Simulation summary

1. dissociative electron ionization of gaseous Ca(O2CH) to rearranged O2CH⁺ + Ca + 2e⁻: PBE0-D3(BJ)//ωB97X-D3(BJ) (remark: not checked against measurements) thermochemical reaction threshold ΔE(0 K) 12.32 eV
2. bare Cu(110), reaction [C4H9S]* + Hf(NMe2)4 → NMe2* + [C4H9S]Hf(NMe2)3 (Hf(NMe2)4 = tetrakis(dimethylamido)hafnium) at a full inhibitor layer of butanethiol (bound by BuSH → C4H9S* + ½ H2; 5.6 per nm²), less one molecule per cell,, 1.08 nm² cell, gas at 10 Pa: transition-state theory on optB88-vdW//r2SCAN+rVV10 (remark: not checked against measurements; a higher saddle may lie on the way; a surface atom is drawn up, over an unknown barrier; an inhibitor lifts off the surface, over an unknown barrier; from a constrained structure, not a true saddle; the true top may be higher; with estimated vibrations) log₁₀ of the net reaction rate per surface site (s⁻¹) at 150 °C, side reactions ignored -20.4, log₁₀ of the net reaction rate per surface site (s⁻¹) at 250 °C, side reactions ignored -17.5, log₁₀ of the net reaction rate per surface site (s⁻¹) at 350 °C, side reactions ignored -15.6
3. amorphous SiO2 with 4.1 OH/nm², reaction O-H* + Mo(cht)(CO)3 → O-Mo(CO)3(cht·H)* (Mo(cht)(CO)3 = tricarbonyl(cycloheptatriene)molybdenum) at a full inhibitor layer of trimethoxy(propyl)silane (bound by Si(nPr)(OMe)3 + H* → SiC5H13O2* + CH4O; 2.8 per nm²), less one molecule per cell,, in-plane cell area 1.45 nm², pressure of the gas 10 Pa: transition-state theory on HSE06-D3(BJ)//r2SCAN+rVV10 (remark: not checked against measurements; an unconfirmed saddle; one patch of a glass that a learned potential made; the slab has a lower form; with estimated vibrations) log10 of the first-order rate constant for reaction of the adsorbed species, in s⁻¹, at 250 °C -1.9
4. the gas-phase ion-pair formation e⁻ + ZnEt(SMe) → Zn(SMe)⁻ + C2H5⁺ + e⁻: B2GP-PLYP-D3(BJ)//ωB97X-D3(BJ) (remark: not checked against measurements) thermochemical reaction threshold ΔE(0 K) 9.23 eV
5. clean (001) face of HfO2 in the monoclinic phase, surface Hf atom (bonded to 6 O, and to C of the adsorbate; 0.8 Å below the adsorbate-free surface's top heavy atom) beside reacted AlMe3 (split into C2H6Al (on Hf and O) and CH3 (on Hf)), adsorbed at an areal density of 0.95/nm²: r2SCAN ΔSCF on r2SCAN+rVV10 geometries (remark: its lab check passed, but had no case like this; the surface is metastable, as it has a lower form; its calibration, in a metal, may not carry over; other products may be lower; less sure for a transition metal in a compound) Hf 4f7/2 BE (vs. E_vac of the adsorbate-free surface, one-point calibration to experiment) 22.18 eV
6. amorphous InGaZnO4 with a low mass density of 4.75 g cm⁻³, Zn atom (bonded to 4 O; 2.59 Å from the defect) at interstitial H (charge +1; as a hydroxyl; nearest metals Ga at 2.4 Å, Zn at 2.6 Å, Ga at 3.2 Å, In at 3.2 Å and Ga at 3.4 Å): DFT (r2SCAN) (remark: not checked against measurements; a learned potential made the glass; includes a lasting rearrangement of the glass; without the cell's charged background, about 0.2 eV higher per unit of positive charge; with the core hole its sign may differ) Zn 1s XPS binding energy shift (initial-state approximation) referenced to the mean of all Zn sites in the defect-free film -0.52 eV, initial-state Zn 1s core-level binding energy shift relative to the same atom in the defect-free structure 0.12 eV
7. monoclinic ZrO2 (space group P21/c), interstitial Zr, charge +1, spin 1/2, about C1 symmetry, nucleus: Zr with 7 O at 2.13 to 2.44 Å and 2 Zr at 2.57 to 2.76 Å, part of the defect and with the most spin: hybrid DFT (HSE06) (remark: hardly checked against measurements for such a metal; much of the isotropic part may be the PAW potential's error; the isotropic part is numerically unsure by about 3 MHz; the orbital term is left out, and may be large; the isotropic part lacks core polarization) ⁹¹Zr hyperfine interaction tensor eigenvalue closest to zero -16.3 MHz, zirconium-91 principal hyperfine coupling (intermediate in magnitude) -20.7 MHz, ⁹¹Zr hyperfine interaction tensor eigenvalue of greatest magnitude -73.7 MHz
8. Ir ad-cluster of 5 atoms on Ag(111), unreacted adsorbed state: r2SCAN+rVV10 (remark: this method missed its lab check; rests on an intact structure that is metastable against reacting with the surface) energy of the heaped or upright form less the flat-lying form 0.52 eV
9. Ni (nickel) (space group Fm-3m, #225), shear plane (001), shear direction [100], remaining stresses zero: DFT (PBEsol) separation of the neighboring nickel atoms pulled apart most when sheared to 0% strain 2.450 Å, separation of the neighboring nickel atoms pulled apart most when sheared to 1.4% strain 2.468 Å, separation of the neighboring nickel atoms pulled apart most when sheared to 3.5% strain 2.498 Å, separation of the neighboring nickel atoms pulled apart most when sheared to 7% strain 2.557 Å, separation of the neighboring nickel atoms pulled apart most when sheared to 10.5% strain 2.627 Å, separation of the neighboring nickel atoms pulled apart most when sheared to 12.2% strain 2.668 Å
10. P⁻ formation via the gas-phase ion-pair process P(CF3) + e → P⁻ + CF3⁺ + e: CCSD(T)//ωB97X-D3(BJ) (remark: not checked against measurements) thermochemical reaction threshold ΔE(0 K) 10.90 eV
11. O vacancy with 2 Al in place of 2 Hf beside it near the interface of monoclinic HfO2(001) on amorphous SiO2, located in the monoclinic-phase HfO2, 0.7 Å off interface #1: DFT (r2SCAN) (remark: one site in one model; not checked against measurements) passivation reaction energy (negative if exothermic) exchanging atoms with fcc Al and hcp Hf (Fermi level at mid-gap of monoclinic HfO2) 3.46 eV
12. O vacancy in the vicinity of the a-InGa3Zn2O8/a-HfO2 interface, layer: amorphous HfO2, distance from interface 2: 0.1 Å, bonded atoms: 2 Hf + 1 In + 1 Zn: hybrid DFT (HSE06) (remark: one site in one model; this method missed its lab check) isotropic In-115 hyperfine coupling constant of the atom with the largest spin density, charge state +1 5692.2 MHz
13. porous organosilicate glass (SiCOH) with two methyl groups to three Si (modelled as Si27C18O45H54), one He atom, at one cell's lowest site, centred 2.72 Å from the nearest atom of the undisturbed glass, closest contact He to H 2.75 Å: r2SCAN on r2SCAN+rVV10 geometries (remark: not checked against measurements; the glass is a bond-switching model) incorporation energy relative to the isolated gas species (negative if bound) 0.00 eV
14. sinoite (disilicon dinitride oxide), Si vacancy (V_Si), total magnetic moment 1 μB for q = -3 and 0 μB for q = -4: hybrid DFT (HSE06) (remark: an unsure charge correction) (3-/4-) level relative to the valence band maximum 4.45 eV, (3-/4-) level's depth below the conduction band minimum 2.15 eV
15. CH3CH2CH2* on Si-terminated t-MoSi2(112): optB88-vdW//rev-vdW-DF2 (remark: the same calculation in rev-vdW-DF2 missed its lab check) E_f (vs. CH4(g), H2(g)) 0.73 eV
16. zincblende carborundum, Sn on the C site (Sn_C), neutral charge state: PBEsol (partly with r2SCAN force constants) + T-matrix (remark: not checked against measurements) resonance frequency for phonon scattering 3.6 THz
17. step from cyclo[CCCHCH(O)CHCH]* and O* (initial state) to cyclo[CCCCHCH(O)CH]* and OH* (final state) on the Mo(110) facet: RPBE//rev-vdW-DF2 (remark: not checked against measurements) reaction energy E_rxn, non-interacting separate adsorbates 1.50 eV
18. Ru(0001) with a quarter monolayer of atomic oxygen adsorbed at hcp hollows in a (2×2) arrangement, surface Ru atom (bonded to 9 Ru, and to C and Al of the adsorbate; 1.1 Å below the adsorbate-free surface's top heavy atom) beside intact adsorbed AlMe3, adsorbed at an areal density of 0.99/nm²: r2SCAN+rVV10 (remark: partly dissociated, with a bond stretched by over 18%; at best metastable, as a reacted form is lower) Ru-Ru bond length (min) 2.65 Å, upper end of the Ru–Ru bond-length range 2.75 Å, substrate–adsorbate bond distance d(Ru–C) 2.29 Å, substrate–adsorbate bond distance d(Ru–Al) 2.61 Å
19. gas-phase reaction InH2(SH) → InH + H2S: transition-state theory on CCSD(T)//PBE0-D3(BJ) (remark: not checked against measurements) log10 of the high-pressure-limit rate constant in s⁻¹ at 200 °C -7.6, log10 of the high-pressure-limit rate constant in s⁻¹ at 300 °C -3.9, log10 of the high-pressure-limit rate constant in s⁻¹ at 400 °C -1.2
20. hexagonal wurtzite AlN, (0001) film with ε_xx = ε_yy = -3% in the film plane, single domain: r2SCAN+rVV10 (remark: not checked against measurements) d33,f (clamped film, out-of-plane) 2.17 pm/V
21. gaseous NFBr, name: bromofluoronitrogen: ωB97M-V without VV10//ωB97X-D3(BJ) (remark: not checked against measurements) average static electronic dipole polarizability 5.14 Å3
22. MgPd2 (space group Pnma, #62), at the r2SCAN equilibrium geometry, lattice constants ordered b < a < c: LAK + Boltzmann transport with a constant mean free path (remark: the same calculation in r2SCAN missed its lab check; so anisotropic that a polycrystal's value can lie far from the mean) Hall carrier density at 295 K from the absolute value of the average Hall coefficient 1.97 ×10²² cm⁻³, carrier Hall mobility normalised to a mean free path of 1 nm at 295 K 1.79 cm² V⁻¹ s⁻¹
23. dissociative electron attachment to gas-phase SiClBrI yielding SiClI⁻ + Br: B2GP-PLYP-D3(BJ)//ωB97X-D3(BJ) (remark: not checked against measurements) thermochemical reaction threshold ΔE(0 K) 0.76 eV
24. diamond cubic Si (space group Fd-3m), interstitial vanadium (V, which isn't a vacancy), charge +1, spin 2, about D2d symmetry, nucleus: Si with 4 Si at 2.33 to 2.41 Å and 1 V at 2.48 Å, 2.48 Å from the atom with the most spin, mean of 4 alike: PBEsol on HSE06 geometries (remark: the ground state is unsure; not a gapped ground state in this method) ∫(ρ↑ − ρ↓) dV over the atom's Voronoi cell 0.106 electrons
25. amorphous indium gallium zinc oxide with an atomic ratio of In:Ga:Zn = 5:1:6, O atom (bonded to 1 In, 1 Ga and 1 Zn; 3.03 Å from the defect) at interstitial H (charge +1; as a hydroxyl; nearest metals Zn at 2.4 Å, Zn at 2.4 Å, In at 2.5 Å, Zn at 2.8 Å and In at 2.9 Å): DFT (r2SCAN) (remark: such values missed their lab check; a learned potential made the glass) C_Q(¹⁷O) 4.93 MHz, asymmetry parameter η of the electric field gradient tensor 0.78
26. gas-phase dissociative ionization e⁻ + Hdmap → CH2NMe2 + CH3CHOH⁺ + 2 e⁻, parent molecule: 1-dimethylamino-2-propanol: r2SCAN-D4//ωB97X-D3(BJ) thermochemical reaction threshold ΔE(0 K) 9.80 eV
27. gaseous WF3Cl, name: chlorotrifluorotungsten: binary-encounter-Bethe (BEB) theory on Hartree-Fock orbitals with an ωB97M-V threshold (remark: not checked against measurements; Hartree-Fock's electronic state may differ from DFT's; a ground state's spin is unsure) peak total electron-impact ionisation cross-section 9.38 Å², electron energy E_max at peak ionization cross section 96 eV
28. Si0.5Ge0.5(100) with each Si–Ge dimer capped by OH at Si and H at Ge, alternating sides along the row, etch step (*Ge)2(*GeH)Si(OH) + HF(g) + H2O(g) → (*Ge)2(*GeH)SiF + H2O(g) + H2O(g) (HF replacing OH, with H2O as the proton's relay), at the silicon atom that originally has one 1.66 Å Si-O bond and 2.39, 2.39 and 2.46 Å Si-Ge bonds, losing the 1.66 Å bond, 1.22 nm² per cell: HSE06-D3(BJ)//r2SCAN+rVV10 with a ωB97M-V cluster correction (remark: r2SCAN+rVV10 missed its lab check on barriers; one random arrangement of the alloy; the saddle covers only part of the step) intrinsic activation barrier (referenced to the adsorbed reactants) 0.63 eV, ΔE_TS vs. isolated reactants -0.53 eV, reverse barrier from the adsorbed products 0.63 eV, max(E_later − E_earlier) over all pairs of states on the reaction pathway, desorption included 0.80 eV
29. gaseous NiF2, name: nickel difluoride: PBE0-D3(BJ)//ωB97X-D3(BJ) (remark: not checked against measurements) ionisation energy (vertical) 12.18 eV, adiabatic ionization energy (AIE) 11.97 eV, vertical electron affinity (VEA) 2.06 eV, electron affinity E(optimized neutral) − E(optimized anion) 2.14 eV, anion vertical electron detachment energy (VEDE) 2.39 eV
30. amorphous ZrO2 sandwiched between TiN(001) electrodes with 5.2 additional O atoms/nm², interstitial O (1.7 Å into the amorphous ZrO2 from the electrode's outer plane; nearest its centre are O at 0.0 Å, Ti at 1.9 Å and Zr at 2.0 Å) in a stack: PBEsol on r2SCAN geometries (remark: atoms' shifts narrowly missed their lab check; one small model of the interface; includes a wider rearrangement of the stack; atoms move off their sites) initial-state N 1s XPS shift produced by the defect at a single atomic site 3.5 Å from its center -0.17 eV, defect-induced O 1s core-level binding energy shift (initial-state approximation, single atom at 3.6 Å from the defect centre, lower-valued of 2 groups there) -0.09 eV, defect-induced initial-state O 1s binding-energy shift for one atom 3.6 Å from the defect center (higher-valued of 2 site types at that distance) 0.05 eV, initial-state N 1s XPS shift produced by the defect at a single atomic site 3.6 Å from its center -0.14 eV
31. ML MoS2, one impact of a neutral 5 eV Cl atom, incident along the normal, aimed at a point 0.1 Å from the highest Mo atom, on a line that passes 1.77 Å from S at the top and 1.80 Å from S at the top, slab at 0 K, at the moment of the greatest force on the projectile: RPBE on r2SCAN geometries (remark: not checked against measurements; one trajectory, not a mean) potential energy U, with U = 0 for the slab at rest and the projectile infinitely far away 3.91 eV
32. In-substituted Al0.67Sc0.33N in the rocksalt structure (In cation-site fraction 16.7%), fully relaxed, single Al24Sc16In8N48 SQS: DFT (PBEsol) (remark: the same calculation in r2SCAN+rVV10 missed its lab check) relative energy (wurtzite phase = 0) 113.0 meV per formula unit